Formula, Symmetry, System, Theory, Remark, N(E) within ~0.2 eV of E_F [states/eV per atom]
Ir (0001) surface, R-3m, 13.3 Å thin film, r2SCAN+SOC, -, 1.153
FeSi2 (110) surface, P4/mmm, 7.6 Å thin film, DFT (r2SCAN), -, 0.554
Cr8W, I4/mmm, -, r2SCAN+rVV10, -, 0.574
CoPdZr4 (101) surface, P4/mcc, 8.2 Å thin film, r2SCAN+rVV10, -, 1.040
I3Ru, R-3, "ultrathin sheet, 5-layer stack", r2SCAN+rVV10, -, 1.102
SrMgAgZn, R3m, "(11-20) surface, 9.3 Å film", DFT-PBEsol, -, 0.711
Ba5Mg4Ga, -, "(110) film, about 9 Å thick ({110} on the underlying cubic axes), with Sn for the outermost Ga", DFT (r2SCAN), -, 0.947
LaPtAs, P-6m2, "(11-20) surface, 8.7 Å film", DFT-PBEsol, -, 0.422
PtRu (110) surface, P4/mmm, 7.6 Å thin film, DFT (r2SCAN), -, 1.482
Pd4W (10-11) surface, R-3m, 7.1 Å thin film, WC, -, 1.399
Al2Ca3Ga4 (010) surface, C2/m, 8.8 Å thin film, DFT (LDA), -, 0.614
BaGe2Pd (11-20) surface, R-3m, 8.6 Å thin film, hybrid DFT (HSE06), doubtful, 0.397